DFT-r2SCAN predicts that Cu-for-Rh substitution at the Σ5 (310)[001] symmetric tilt grain boundary in RhAl of CsCl type (X_Rh substitutional at the GB, distance to GB plane 1.3 Å, one X atom per 0.84 nm²) (remark: not checked against measurements) has an energy of the segregated solute minus that of the solute on a substitutional site in bulk RhAl of -1.08 eV.
PBEsol at r2SCAN's lattice gives the N-In pair (N_O–In_Hf) in m-hafnium(IV) oxide (charge +3, at a 3-fold site of O, C1 symmetry, local vibrational mode: the highest of 2) (remark: its lab check passed, but had no case like this) a harmonic vibrational wavenumber of 1100 1/cm.
DFT-r2SCAN predicts that amorphous indium gallium zinc oxide (In:Ga:Zn = 4:1:1 in atomic ratio) with interstitial chlorine (charge -1, as a chloride ion, with Cl bonded to Ga at 2.57 Å, Zn at 2.72 Å, Zn at 2.82 Å, In at 2.82 Å) (remark: a learned potential made the glass) has a largest harmonic vibrational wavenumber with only the defect atoms free to move of 209 1/cm and a net charge on that Cl (Bader partitioning) of -0.71 e.
transition-state theory on optB88-vdW//r2SCAN+rVV10 predicts that RuO4 adsorbed on (101)-oriented α-cristobalite SiO2 with single ≡Si–OH groups at a surface concentration of 4.9 nm⁻² (in-plane cell area 1.63 nm²) (remark: not checked against measurements) has an Arrhenius desorption activation energy of the intact molecule at 250 °C of 0.37 eV, a log10 of the first-order rate constant for molecular desorption in s⁻¹ at 150 °C of 10.7, a log10 of the first-order rate constant for molecular desorption in s⁻¹ at 250 °C of 11.6, a log10 of the first-order rate constant for molecular desorption in s⁻¹ at 350 °C of 12.1 and a log10 of the first-order rate constant for molecular desorption in s⁻¹ at 450 °C of 12.5.
one-shot HSE06 on r2SCAN+rVV10 orbitals and geometries predicts that a free-standing (111) slab of monoclinic (P21/c) Hf0.5Zr0.5O2 with 5 cation layers (clean slab, biaxial strain ε = -3%, Hf planes alternating with Zr planes) (remark: this method missed its lab check; the k-mesh can miss a band edge) has a bulk-referenced ionization potential on the side with the higher vacuum level of 8.34 eV and a bulk-based ionization potential (IP) of the surface with lower E_vac of 8.31 eV.
CCSD(T)//ωB97X-D3(BJ) predicts that the dissociation of SnF3Cl into SnF3 and Cl in the gas phase (remark: not checked against measurements) has a BDE(0 K) of 3.63 eV.
ωB97M-V/SMD//B3LYP-D4 gives the aqueous cleavage of the Si-O bond of SiH2(OSiH3)-OSiH3 (a cluster model of hydrogen silsesquioxane) by water (3 further explicit waters, in pure water, associative path) (remark: this method missed its lab check) an electronic complexation energy (reactant complex minus separated reactants) of -21.1 kJ mol⁻¹, an electronic energy of INT1 (adduct) relative to the isolated reactants of -10.6 kJ mol⁻¹, an electronic energy of the second saddle point (H transfer) relative to the separated-reactant asymptote of 30.3 kJ mol⁻¹, an electronic energy of the second intermediate (adduct) relative to the isolated reactants of 22.6 kJ mol⁻¹, a relative electronic energy of TS3 (Si–O scission with H transfer, separated reactants = 0) of 22.6 kJ mol⁻¹ and an electronic energy of the post-reactive complex measured from the reactants at infinite separation of -20.0 kJ mol⁻¹.
r2SCAN with a full core hole predicts that an O atom (neighbours In at 2.14 Å (which has 5 O), In at 2.16 Å (5 O), In at 2.18 Å (5 O), Zn at 2.29 Å (4 O)) in reduced-density amorphous InGaZnO4 (ρ = 4.75 g cm⁻³) (lower-energy rearrangement of defect-free quenched sample 3, with a broadening of 1 eV, photon energies calibrated to the peak measured for ZnO) (remark: not checked against measurements; a learned potential made the glass) has an absolute height of the 1st of 3 peaks in the oxygen K-edge absorption spectrum of 1.06 Mb, an oxygen K-edge photoabsorption cross section at peak 2 of 3 of 0.71 Mb and an O K-edge absorption cross section at the 3rd of 3 peaks of 0.40 Mb.
HSE06 ΔSCF on r2SCAN geometries gives a Ga atom (with a share of the trapped electrons; neighbours O at 1.86, 1.90 and 1.98 Å; nearest metal Ga at 2.36 Å; 3.91 Å from the defect) at an O vacancy holding one H (charge -1; as H on metal; the missing O was bonded to 3 Ga; nearest metals Ga at 1.6 Å, Ga at 1.9 Å, Ga at 2.4 Å, Ga at 3.2 Å and Ga at 3.5 Å) in a-Ga2O3 (remark: not checked against measurements; a learned potential made the glass; metals trap two of the electrons, and in HSE06 such forms are almost never as stable as charge +1; without the cell's charged background, about 0.2 eV higher per unit of positive charge) a core-electron binding energy shift ΔCEBE of Ga 2p from the Ga mean in the defect-free film of -0.30 eV.
r2SCAN molecular dynamics gives a recoiling C atom in C (space group Fd-3m) (bonded to 4 C, 184-atom cell at 0 K, kicked about 3° off [100], 52° from pointing at a bonded neighbour, on a line that passes 0.2 Å from the C atom 3.5 Å ahead, one trajectory after a recoil of 32.6 eV) a distance of the primary knock-on atom (PKA) from its initial position at 2.46 fs of 0.54 Å, a distance of the primary knock-on atom (PKA) from its initial position at 3.47 fs of 0.75 Å, a distance of the primary knock-on atom (PKA) from its initial position at 5.11 fs of 1.04 Å, a distance of the primary knock-on atom (PKA) from its initial position at 7.64 fs of 1.43 Å, a distance of the primary knock-on atom (PKA) from its initial position at 10.6 fs of 1.81 Å and a distance of the primary knock-on atom (PKA) from its initial position at 16.59 fs of 2.26 Å.
r2SCAN+rVV10 on r2SCAN geometries predicts that an excess Cu atom in non-crystalline GeSe2 (EF halfway between the valence and conduction band edges) (remark: not checked against measurements; a learned potential made the glass; no lower charge was tried; the guest binds to a flaw of the glass in some cells) has a lowest-energy charge state of -1 e.
HSE06-D3(BJ)//r2SCAN+rVV10 gives the reaction N-H* + N-SiH2(NEt2)* → (N)2SiH2* + HNEt2 (later ligand exchange; following N-H* + SiH2(NEt2)2 → N-SiH2(NEt2)* + HNEt2; the grafted Si is bonded to one NH of the surface) on β-Si3N4(0001) surface with 6.0 NH2/nm² and 6.0 NH/nm² (in-plane supercell area 1.50 nm²) (remark: not checked against measurements) an overall reaction energy, products separated of 0.63 eV, a pre-desorption reaction energy (to adsorbed products) of 0.21 eV and a desorption energy of the gaseous product of 0.42 eV.